DFT results

* hydroxylated monoclinic ZrO2(-111) surface carrying 4.5 bridging OH per nm², ordered monolayer of the aminosilane C8H21NSi (O-H* + R-SiMe2(NMe2) → O-SiMe2R* + HNMe2, R = butyl), 2.25 molecules per nm², 1 per cell: BEEF-vdW on rev-vdW-DF2 geometries (remark: this kind of calculation missed its lab check; such changes were mostly too negative; includes a rearrangement of the surface) ΔWF upon coating (vacuum-level offset, band bending not included) 0.15 eV
* clean Pt(111), ordered monolayer of the sulfonic acid C4H10O3S (R-SO3H → RSO3* + ½ H2, R = butyl), 5 molecules per nm², 1 per cell: optB88-vdW on rev-vdW-DF2 geometries (remark: this kind of calculation missed its lab check; such changes were mostly too negative; noisy by about 0.05 eV; includes a rearrangement of the surface) work function shift relative to the uncoated surface -2.41 eV
* clean RuAl(110) surface, ordered monolayer of the thiol C11H24S (R-SH → RS* + ½ H2, R = undecyl), 3.19 molecules per nm², 2 per cell: r2SCAN+rVV10 on rev-vdW-DF2 geometries (remark: this kind of calculation missed its lab check; r2SCAN+rVV10's magnetism here may be an artefact; such changes were mostly too negative) work function shift relative to the uncoated surface -1.06 eV
* clean GaN(10-10) surface, ordered monolayer of the sulfonic acid C8H18O3S (R-SO3H → RSO3* + H*, R = octyl, H* on a surface anion), 3.04 molecules per nm², 1 per cell: r2SCAN+rVV10 on rev-vdW-DF2 geometries (remark: this kind of calculation missed its lab check; such changes were mostly too negative) ΔWF upon coating (vacuum-level offset, band bending not included) -0.37 eV
* clean Re(0001), ordered monolayer of the amine C8H19N (R-NH2 → RNH2*, R = octyl), 5.08 molecules per nm², 1 per cell: BEEF-vdW on rev-vdW-DF2 geometries (remark: this kind of calculation missed its lab check; such changes were mostly too negative) work function shift relative to the uncoated surface -3.04 eV
* bare Co(0001), ordered monolayer of the carboxylic acid C12H24O3 (R-COOH → RCOO* + ½ H2, R = 11-hydroxyundecyl), 5.44 molecules per nm², 2 per cell: optB88-vdW on rev-vdW-DF2 geometries (remark: this kind of calculation missed its lab check; such changes were mostly too negative; noisy by about 0.05 eV) work function shift relative to the uncoated surface -1.07 eV
* bare Au(111), ordered monolayer of the carboxylic acid C3H6O2 (R-COOH → RCOO* + ½ H2, R = ethyl), 3.92 molecules per nm², 2 per cell: BEEF-vdW on rev-vdW-DF2 geometries (remark: this kind of calculation missed its lab check; such changes were mostly too negative; without the herringbone reconstruction) work function shift relative to the uncoated surface -0.63 eV
* bare Al(111), ordered monolayer of the thiol C11H25NS (R-SH → RS* + ½ H2, R = 11-aminoundecyl), 3.63 molecules per nm², 1 per cell: optB88-vdW on rev-vdW-DF2 geometries (remark: this kind of calculation missed its lab check; such changes were mostly too negative; noisy by about 0.05 eV; a thicker slab binds a little more weakly) work function shift relative to the uncoated surface -0.50 eV
* bare Rh(111), ordered monolayer of the carboxylic acid C7HF5O2 (R-COOH → RCOO* + ½ H2, R = pentafluorophenyl), 2.68 molecules per nm², 1 per cell: BEEF-vdW on rev-vdW-DF2 geometries (remark: this kind of calculation missed its lab check; such changes were mostly too negative) work function shift relative to the uncoated surface 0.28 eV
* bare TiN(100), ordered monolayer of the alkyne C12H5F17 (R-C≡CH → RCC* + ½ H2, R = 1H,1H,2H,2H-perfluorodecyl), 2.8 molecules per nm², 1 per cell: optB88-vdW on rev-vdW-DF2 geometries (remark: this kind of calculation missed its lab check; such changes were mostly too negative; noisy by about 0.05 eV) work function shift relative to the uncoated surface 1.55 eV
* bare rutile SnO2(110), ordered monolayer of the carboxylic acid C12H24O3 (R-COOH → RCOO* + H*, R = 11-hydroxyundecyl, H* on a surface anion), 2.33 molecules per nm², 1 per cell: r2SCAN+rVV10 on rev-vdW-DF2 geometries (remark: this kind of calculation missed its lab check; sensitive to the slab's thickness; such changes were mostly too negative) ΔWF upon coating (vacuum-level offset, band bending not included) -1.86 eV
* bare θ-TaN(0001), ending in Ta, ordered monolayer of the phosphonic acid C8H19O3P (R-PO(OH)2 → RPO3H* + ½ H2, R = octyl), 3.84 molecules per nm², 2 per cell: optB88-vdW on rev-vdW-DF2 geometries (remark: this kind of calculation missed its lab check; such changes were mostly too negative; noisy by about 0.05 eV; a head's P has sunk onto the metal, so it's no plain phosphonate; a packing that reacted further is lower, so the layer may not last; a proton has passed between the heads, so the equation gives their average form) work function shift relative to the uncoated surface -2.11 eV
* bare Ir(111), ordered monolayer of the phosphonic acid C12H24F3O3P (R-PO(OH)2 → RPO3H* + ½ H2, R = 12,12,12-trifluorododecyl), 4.49 molecules per nm², 2 per cell: BEEF-vdW on rev-vdW-DF2 geometries (remark: this kind of calculation missed its lab check; such changes were mostly too negative) work function shift relative to the uncoated surface -0.17 eV
* diamond(111) with complete H termination of the top C atoms, one H each, ordered monolayer of the alkyne C12H5F17 (C-H* + R-C≡CH → C-CH=CHR*, R = 1H,1H,2H,2H-perfluorodecyl), 3.65 molecules per nm², 2 per cell: r2SCAN+rVV10 on rev-vdW-DF2 geometries (remark: this kind of calculation missed its lab check; such changes were mostly too negative) ΔWF upon coating (vacuum-level offset, band bending not included) 1.41 eV
* bare tetragonal SrTiO3(001), SrO-ended, ordered monolayer of the carboxylic acid C19H38O2 (R-COOH → RCOO* + H*, R = octadecyl, H* on a surface anion), 4.95 molecules per nm², 3 per cell: rev-vdW-DF2 (remark: this kind of calculation missed its lab check; such changes were mostly too negative) ΔWF upon coating (vacuum-level offset, band bending not included) 2.01 eV
* clean Ag(111), ordered monolayer of the sulfonic acid C18H38O3S (R-SO3H → RSO3* + ½ H2, R = octadecyl), 3.97 molecules per nm², 2 per cell: rev-vdW-DF2 (remark: this kind of calculation missed its lab check; such changes were mostly too negative) work function shift relative to the uncoated surface -1.04 eV
* bare Ni(111), ordered monolayer of the phosphonic acid C18H39O3P (R-PO(OH)2 → RPO3H* + ½ H2, R = octadecyl), 4.81 molecules per nm², 1 per cell: r2SCAN+rVV10 on rev-vdW-DF2 geometries (remark: this kind of calculation missed its lab check; such changes were mostly too negative) work function shift relative to the uncoated surface -1.29 eV
* bare tetragonal W2N(001), of the β-Mo2N type, ordered monolayer of the thiol C10H5F17S (R-SH → RS* + ½ H2, R = 1H,1H,2H,2H-perfluorodecyl), 2.73 molecules per nm², 1 per cell: r2SCAN+rVV10 on rev-vdW-DF2 geometries (remark: this kind of calculation missed its lab check; such changes were mostly too negative) work function shift relative to the uncoated surface 0.73 eV
* bare rutile TiO2(110), ordered monolayer of the carboxylic acid C7H5F9O2 (R-COOH → RCOO* + H*, R = 1H,1H,2H,2H-perfluorohexyl, H* on a surface anion), 2.09 molecules per nm², 2 per cell: rev-vdW-DF2 (remark: this kind of calculation missed its lab check; sensitive to the slab's thickness; such changes were mostly too negative) ΔWF upon coating (vacuum-level offset, band bending not included) -0.86 eV
* bare w-ZnO(10-10), ordered monolayer of the sulfonic acid C18H38O3S (R-SO3H → RSO3* + H*, R = octadecyl, H* on a surface anion), 3.98 molecules per nm², 2 per cell: BEEF-vdW on rev-vdW-DF2 geometries (remark: this kind of calculation missed its lab check; such changes were mostly too negative) ΔWF upon coating (vacuum-level offset, band bending not included) 0.01 eV
* bare rutile GeO2(110), ordered monolayer of the sulfonic acid C6H6O3S (R-SO3H → RSO3* + H*, R = phenyl, H* on a surface anion), 3.74 molecules per nm², 2 per cell: BEEF-vdW on rev-vdW-DF2 geometries (remark: this kind of calculation missed its lab check; sensitive to the slab's thickness; such changes were mostly too negative) ΔWF upon coating (vacuum-level offset, band bending not included) -2.37 eV
* bare TiC(100), ordered monolayer of the thiol C10H5F17S (R-SH → RS* + ½ H2, R = 1H,1H,2H,2H-perfluorodecyl), 3.57 molecules per nm², 2 per cell: BEEF-vdW on rev-vdW-DF2 geometries (remark: this kind of calculation missed its lab check; such changes were mostly too negative) work function shift relative to the uncoated surface 0.01 eV
* clean W(110), ordered monolayer of the phosphonic acid C18H39O3P (R-PO(OH)2 → RPO3H* + ½ H2, R = octadecyl), 4.04 molecules per nm², 2 per cell: BEEF-vdW on rev-vdW-DF2 geometries (remark: this kind of calculation missed its lab check; such changes were mostly too negative) work function shift relative to the uncoated surface -2.56 eV
* bare AlN(10-10), ordered monolayer of the alcohol C8H18O (R-OH → RO* + H*, R = octyl, H* on a surface anion), 2.59 molecules per nm², 2 per cell: optB88-vdW on rev-vdW-DF2 geometries (remark: this kind of calculation missed its lab check; such changes were mostly too negative) ΔWF upon coating (vacuum-level offset, band bending not included) -0.35 eV
* bare WC(0001), ending in W, ordered monolayer of the phosphonic acid C6H7O3P (R-PO(OH)2 → RPO3H* + ½ H2, R = phenyl), 3.9 molecules per nm², 2 per cell: r2SCAN+rVV10 on rev-vdW-DF2 geometries (remark: this kind of calculation missed its lab check; such changes were mostly too negative) work function shift relative to the uncoated surface -3.02 eV
* bare hexagonal La2O3(0001), ordered monolayer of the alcohol C4H10O (R-OH → RO* + H*, R = butyl, H* on a surface anion), 2.99 molecules per nm², 2 per cell: rev-vdW-DF2 (remark: this kind of calculation missed its lab check; such changes were mostly too negative; includes a rearrangement of the surface) ΔWF upon coating (vacuum-level offset, band bending not included) -1.09 eV
* Si(111), with one OH on each top Si atom, ordered monolayer of the aminosilane C16H37NSi (O-H* + R-SiMe2(NMe2) → O-SiMe2R* + HNMe2, R = dodecyl), 2.23 molecules per nm², 2 per cell: BEEF-vdW on rev-vdW-DF2 geometries (remark: this kind of calculation missed its lab check; such changes were mostly too negative) ΔWF upon coating (vacuum-level offset, band bending not included) -0.23 eV
* clean Cu(100), ordered monolayer of the alcohol C12H26O (R-OH → RO* + ½ H2, R = dodecyl), 3.94 molecules per nm², 1 per cell: rev-vdW-DF2 (remark: this kind of calculation missed its lab check; such changes were mostly too negative) work function shift relative to the uncoated surface -0.67 eV
* clean β-Ga2O3 (010) surface, ordered monolayer of the amine C4H11N (R-NH2 → RNH2*, R = butyl), 1.46 molecules per nm², 1 per cell: optB88-vdW on rev-vdW-DF2 geometries (remark: this kind of calculation missed its lab check; such changes were mostly too negative) ΔWF upon coating (vacuum-level offset, band bending not included) -1.18 eV
* bare Ta(110), ordered monolayer of the alkyne C8H6 (R-C≡CH → RCC* + ½ H2, R = phenyl), 4.35 molecules per nm², 2 per cell: r2SCAN+rVV10 on rev-vdW-DF2 geometries (remark: this kind of calculation missed its lab check; such changes were mostly too negative) work function shift relative to the uncoated surface -0.89 eV
* clean Mo(110), ordered monolayer of the thiol C11H25NS (R-SH → RS* + ½ H2, R = 11-aminoundecyl), 3.58 molecules per nm², 1 per cell: optB88-vdW on rev-vdW-DF2 geometries (remark: this kind of calculation missed its lab check; such changes were mostly too negative; noisy by about 0.05 eV) work function shift relative to the uncoated surface -2.36 eV
* bare RuO2(110), ordered monolayer of the carboxylic acid C9H18O2 (R-COOH → RCOO* + H*, R = octyl, H* on a surface anion), 2.55 molecules per nm², 1 per cell: rev-vdW-DF2 (remark: this kind of calculation missed its lab check; r2SCAN+rVV10's magnetism here may be an artefact; such changes were mostly too negative; without spin, though the layer may be magnetic) work function shift relative to the uncoated surface -1.09 eV